Relaxed structures from a DFT study of AlH(Me-amd) adsorbed on Al-terminated NiAl(100)

They can include metastable forms and reference structures, such as a clean host or a free molecule. Learned potentials proposed many of the starting structures, and made any amorphous part.

A slab (Al49C4H10N2Ni36), relaxed in rev-vdW-DF2 with the first 48 atoms held:
101
Lattice="10.3862 0 0 -3.9947 9.5872 0 0 0 25" pbc="T T F"
Al 1.997 0.4 6
Al 5.992 1.198 6
Al -0.399 1.997 6
Al 3.595 2.796 6
Al 7.59 3.595 6
Al 1.198 4.394 6
Al 5.193 5.193 6
Al -1.198 5.992 6
Al 2.796 6.791 6
Al 6.791 7.59 6
Al 0.399 8.389 6
Al 4.394 9.188 6
Ni 0 0 7.44
Ni 3.995 0.799 7.44
Ni 7.989 1.598 7.44
Ni 1.598 2.397 7.44
Ni 5.593 3.196 7.44
Ni -0.799 3.995 7.44
Ni 3.196 4.794 7.44
Ni 7.19 5.593 7.44
Ni 0.799 6.392 7.44
Ni 4.794 7.19 7.44
Ni -1.598 7.989 7.44
Ni 2.397 8.788 7.44
Al 1.997 0.4 8.881
Al 5.992 1.198 8.881
Al -0.399 1.997 8.881
Al 3.595 2.796 8.881
Al 7.59 3.595 8.881
Al 1.198 4.394 8.881
Al 5.193 5.193 8.881
Al -1.198 5.992 8.881
Al 2.796 6.791 8.881
Al 6.791 7.59 8.881
Al 0.399 8.389 8.881
Al 4.394 9.188 8.881
Ni 0 0 10.321
Ni 3.995 0.799 10.321
Ni 7.989 1.598 10.321
Ni 1.598 2.397 10.321
Ni 5.593 3.196 10.321
Ni -0.799 3.995 10.321
Ni 3.196 4.794 10.321
Ni 7.19 5.593 10.321
Ni 0.799 6.392 10.321
Ni 4.794 7.19 10.321
Ni -1.598 7.989 10.321
Ni 2.397 8.788 10.321
Al 4.41 9.194 11.738
Al 2.009 0.385 11.766
Al 5.97 1.188 11.764
Al -0.412 2.007 11.769
Al 3.597 2.788 11.765
Al 7.585 3.614 11.766
Al 1.19 4.409 11.772
Al 5.185 5.185 11.757
Al -1.185 6.024 11.803
Al 2.785 6.764 11.764
Al 6.823 7.607 11.762
Al 0.394 8.361 11.799
Ni 4.822 7.209 13.144
Ni 0.032 0.018 13.23
Ni 7.95 1.595 13.171
Ni 1.583 2.389 13.164
Ni 5.58 3.189 13.249
Ni 7.167 5.633 13.2
Ni 2.448 8.746 13.162
Ni 3.96 0.784 13.279
Ni -0.786 4.029 13.259
Ni 3.17 4.753 13.257
Ni 0.836 6.317 13.394
Ni -1.597 8.069 13.381
Al 6.021 1.15 14.595
Al -0.558 1.978 14.616
Al 3.646 2.795 14.631
Al 7.558 3.618 14.594
Al 5.189 5.228 14.583
Al -1.241 6 14.637
Al 2.879 6.788 14.593
Al 6.755 7.61 14.624
Al 0.481 8.39 14.615
Al 4.403 9.176 14.58
Al 1.964 0.522 14.726
Al 1.222 4.263 14.723
C 2.843 2.641 16.502
N 2.126 1.259 16.564
N 1.658 3.648 16.563
Al 0.411 2.164 16.933
H 2.581 5.413 17.379
H -0.35 9.563 17.386
H 0.81 5.317 17.518
H -2.027 8.983 17.522
C 2.604 0.293 17.576
H 4.644 2.097 17.555
C 3.833 2.835 17.637
H 4.304 3.826 17.555
C 1.738 4.726 17.573
H -0.019 2.083 18.476
H 2.535 0.692 18.6
H 3.393 2.748 18.645
H 1.825 4.334 18.597

A slab (Al49C4H10N2Ni36), relaxed in rev-vdW-DF2 with the first 48 atoms held:
101
Lattice="10.3862 0 0 -3.9947 9.5872 0 0 0 25" pbc="T T F"
Al 1.997 0.4 6
Al 5.992 1.198 6
Al -0.399 1.997 6
Al 3.595 2.796 6
Al 7.59 3.595 6
Al 1.198 4.394 6
Al 5.193 5.193 6
Al -1.198 5.992 6
Al 2.796 6.791 6
Al 6.791 7.59 6
Al 0.399 8.389 6
Al 4.394 9.188 6
Ni 0 0 7.44
Ni 3.995 0.799 7.44
Ni 7.989 1.598 7.44
Ni 1.598 2.397 7.44
Ni 5.593 3.196 7.44
Ni -0.799 3.995 7.44
Ni 3.196 4.794 7.44
Ni 7.19 5.593 7.44
Ni 0.799 6.392 7.44
Ni 4.794 7.19 7.44
Ni -1.598 7.989 7.44
Ni 2.397 8.788 7.44
Al 1.997 0.4 8.881
Al 5.992 1.198 8.881
Al -0.399 1.997 8.881
Al 3.595 2.796 8.881
Al 7.59 3.595 8.881
Al 1.198 4.394 8.881
Al 5.193 5.193 8.881
Al -1.198 5.992 8.881
Al 2.796 6.791 8.881
Al 6.791 7.59 8.881
Al 0.399 8.389 8.881
Al 4.394 9.188 8.881
Ni 0 0 10.321
Ni 3.995 0.799 10.321
Ni 7.989 1.598 10.321
Ni 1.598 2.397 10.321
Ni 5.593 3.196 10.321
Ni -0.799 3.995 10.321
Ni 3.196 4.794 10.321
Ni 7.19 5.593 10.321
Ni 0.799 6.392 10.321
Ni 4.794 7.19 10.321
Ni -1.598 7.989 10.321
Ni 2.397 8.788 10.321
Al 1.171 4.438 11.74
Al 2.787 6.786 11.736
Al 4.396 9.188 11.73
Al 2.007 0.392 11.75
Al 5.979 1.222 11.785
Al -0.423 2.003 11.751
Al 3.633 2.807 11.759
Al 7.581 3.58 11.823
Al 5.227 5.159 11.783
Al -1.213 5.985 11.802
Al 6.819 7.545 11.763
Al 0.382 8.419 11.776
Ni 1.605 2.449 13.024
Ni 4.79 7.166 13.114
Ni 2.415 8.804 13.138
Ni 3.212 4.792 13.232
Ni 6.402 9.529 13.169
Ni 3.953 0.87 13.323
Ni 8.001 1.55 13.256
Ni 0.795 6.474 13.257
Ni -1.6 8.034 13.313
Ni 5.53 3.167 13.4
Ni -0.837 3.981 13.413
Ni 7.215 5.494 13.375
Al -0.281 1.902 14.545
Al 1.236 4.458 14.519
Al 2.829 6.843 14.545
Al 1.94 0.436 14.605
Al 5.152 5.235 14.646
Al -1.175 6.09 14.643
Al 6.731 7.561 14.584
Al 0.45 8.454 14.636
Al 4.409 9.132 14.569
Al 6.003 1.119 14.653
Al 3.433 2.82 14.703
Al 7.536 3.444 14.769
N 1.099 1.527 16.054
C 2.038 2.671 16.378
Al -0.821 3.947 16.361
N 1.203 3.958 16.445
H -0.964 5.7 16.35
H 10.148 0.137 16.916
C 0.513 0.869 17.25
H 2.798 5.188 17.173
H 1.179 5.913 17.256
C 1.735 4.973 17.384
H 3.331 1.427 17.558
C 2.817 2.397 17.661
H 1.271 0.333 17.841
H 3.6 3.152 17.817
H 0.001 1.599 17.901
H 1.64 4.649 18.432
H 2.194 2.359 18.571

A slab (Al49C4H10N2Ni36), relaxed in rev-vdW-DF2 with the first 48 atoms held:
101
Lattice="10.3862 0 0 -3.9947 9.5872 0 0 0 25" pbc="T T F"
Al 1.997 0.4 6
Al 5.992 1.198 6
Al -0.399 1.997 6
Al 3.595 2.796 6
Al 7.59 3.595 6
Al 1.198 4.394 6
Al 5.193 5.193 6
Al -1.198 5.992 6
Al 2.796 6.791 6
Al 6.791 7.59 6
Al 0.399 8.389 6
Al 4.394 9.188 6
Ni 0 0 7.44
Ni 3.995 0.799 7.44
Ni 7.989 1.598 7.44
Ni 1.598 2.397 7.44
Ni 5.593 3.196 7.44
Ni -0.799 3.995 7.44
Ni 3.196 4.794 7.44
Ni 7.19 5.593 7.44
Ni 0.799 6.392 7.44
Ni 4.794 7.19 7.44
Ni -1.598 7.989 7.44
Ni 2.397 8.788 7.44
Al 1.997 0.4 8.881
Al 5.992 1.198 8.881
Al -0.399 1.997 8.881
Al 3.595 2.796 8.881
Al 7.59 3.595 8.881
Al 1.198 4.394 8.881
Al 5.193 5.193 8.881
Al -1.198 5.992 8.881
Al 2.796 6.791 8.881
Al 6.791 7.59 8.881
Al 0.399 8.389 8.881
Al 4.394 9.188 8.881
Ni 0 0 10.321
Ni 3.995 0.799 10.321
Ni 7.989 1.598 10.321
Ni 1.598 2.397 10.321
Ni 5.593 3.196 10.321
Ni -0.799 3.995 10.321
Ni 3.196 4.794 10.321
Ni 7.19 5.593 10.321
Ni 0.799 6.392 10.321
Ni 4.794 7.19 10.321
Ni -1.598 7.989 10.321
Ni 2.397 8.788 10.321
Al 2.044 0.363 11.711
Al -0.427 2.007 11.719
Al 1.185 4.395 11.746
Al 6 1.207 11.797
Al 3.613 2.796 11.76
Al 7.529 3.617 11.78
Al 5.151 5.205 11.792
Al -1.207 5.978 11.772
Al 2.807 6.793 11.812
Al 6.801 7.59 11.769
Al 0.449 8.372 11.783
Al 4.398 9.21 11.765
Ni 1.585 2.336 13.038
Ni 0.062 0.045 13.101
Ni 8.016 1.645 13.235
Ni -0.848 3.941 13.206
Ni -1.557 7.95 13.234
Ni 4.009 0.798 13.255
Ni 3.095 4.697 13.311
Ni 7.1 5.65 13.25
Ni 0.807 6.298 13.302
Ni 4.847 7.314 13.257
Ni 5.466 3.235 13.358
Ni 2.561 8.837 13.359
Al 2.016 0.328 14.531
Al 0.48 8.356 14.54
Al 5.999 1.235 14.632
Al -0.322 2.005 14.638
Al 7.537 3.637 14.595
Al 1.11 4.296 14.623
Al 5.107 5.263 14.618
Al -1.245 5.955 14.592
Al 2.843 6.773 14.623
Al 3.435 2.709 14.706
Al 6.812 7.606 14.751
Al 4.551 9.317 14.75
N 0.801 2.996 16.075
N 1.859 0.805 16.425
C 2.116 2.32 16.387
Al -3.931 9.439 16.673
H -0.99 3.71 16.941
H 3.856 0.347 17.069
H -1.304 8.587 17.159
C 2.808 0.085 17.309
C -0.008 3.34 17.273
H 2.795 3.961 17.601
C 2.717 2.865 17.681
H 3.737 2.489 17.834
H -0.174 2.457 17.913
H 0.463 4.133 17.875
H 6.2 9.43 18.261
H 2.62 0.305 18.371
H 2.128 2.628 18.584
